compound, symmetry, system, measured, functional, net moment [μB/atom]
LaCoGe, P4/nmm, -, -, DFT (LDA), 0.11
Co3Ge, P63/mmc, -, -, r²SCAN+rVV10, 1.07
Ni, Fm-3m, +1% biaxial strain in the (110) plane, unstrained Ni (Fm-3m): saturation moment per atom = 0.605 μB (absolute saturation), DFT (LDA), 0.57
RuCoCuAl, No. 99, +1.5% shear deformation between [001] and [110], -, DFT (LDA), 0.36